Computed values

With r²SCAN, we obtain for Pt5Ag4 [I4/mmm, No. 139] a mean density of states in a window of roughly ±0.4 eV centred on E_F of 0.666 states/eV per atom and a largest normal-mode wavenumber at the simulation cell's Brillouin-zone center of 179.4 cm⁻¹.
With AM05, we obtain for TaNbC [Cm] a mean density of states in a window of roughly ±0.4 eV centred on E_F of 0.438 states/eV per atom.
With r2SCAN+SOC, we obtain for BaSr3Ni4Si4 [I4mm, No. 107] (+0.75% biaxial strain in the (100) plane) a mean density of states in a window of roughly ±0.4 eV centred on E_F of 0.653 states/eV per atom, a total energy per atom referenced to zero strain of 0.512 meV atom⁻¹ and a half-trace of the in-plane stress tensor (compression negative) of 0.454 GPa.
With OFR2, we obtain for Ti2Ni3Pd3 [C222, No. 21] a mean density of states in a window of roughly ±0.4 eV centred on E_F of 0.899 states/eV per atom and a mixing energy relative to TiPd3 and TiNi3 in the I4/mmm structure of 43.27 meV atom⁻¹.
With optB88-vdW, we obtain for Ni4BiP3Te4 [P3m1, No. 156] a mean density of states in a window of roughly ±0.4 eV centred on E_F of 0.495 states/eV per atom.
Calculations on ordered Zr0.5Ti0.5F3 [Fm-3m, No. 225] with SOGGA (remark: not the ground state) yield a mean density of states in a window of roughly ±0.4 eV centred on E_F of 0.440 states/eV per atom, a spin polarization around the Fermi energy of 92.08 % and a largest atomic spin magnetic moment of 1.421 Bohr magnetons.
With rVV10, we obtain for Nb2SO3 [Pm] a mean density of states in a window of roughly ±0.4 eV centred on E_F of 0.521 states/eV per atom and a largest normal-mode wavenumber at the simulation cell's Brillouin-zone center of 647.8 cm⁻¹.
Calculations on BaLaZn2Si2 [C2/m, No. 12] with TM yield a mean density of states in a window of roughly ±0.4 eV centred on E_F of 0.527 states/eV per atom.
Calculations on Cr8Al3B [P422] with BLYP yield a mean density of states in a window of roughly ±0.4 eV centred on E_F of 0.957 states/eV per atom.
With r²SCAN, we obtain for Sc2AsS [C2/m, No. 12] a mean density of states in a window of roughly ±0.4 eV centred on E_F of 0.402 states/eV per atom.
Calculations on Re4S4Te3Se [R3m, No. 160] with vdW-DF3-opt1 yield a mean density of states in a window of roughly ±0.4 eV centred on E_F of 0.197 states/eV per atom and a mixing energy relative to ReSTe and ReSSe in the F-43m structure of 10.58 meV atom⁻¹.
Calculations on Au4Si [I-42m, No. 121] with vdW-DF3-opt1 yield a mean density of states in a window of roughly ±0.4 eV centred on E_F of 0.156 states/eV per atom.
With rVV10, we obtain for ordered MnSe0.125Te0.875 [P3m1, No. 156] (on the lattice of Zn8SeTe7) a mean density of states in a window of roughly ±0.4 eV centred on E_F of 0.969 states/eV per atom, a spin polarization around the Fermi energy of -57.61 % and a largest atomic spin magnetic moment of 4.212 Bohr magnetons.
Calculations on CoNi3Ga4Ge4 [I-42m] (-3.6% uniaxial strain along [110], other dimensions held) with LDA yield a mean density of states in a window of roughly ±0.4 eV centred on E_F of 0.471 states/eV per atom.
With LDA, we obtain for Zr2Pt2Se7Te [P3m1] (+1% uniaxial strain along [1-100]) a mean density of states in a window of roughly ±0.4 eV centred on E_F of 0.281 states/eV per atom.
Calculations on AlRhNiZn [Imm2, No. 44] with HISS yield a mean density of states in a window of roughly ±0.4 eV centred on E_F of 0.287 states/eV per atom.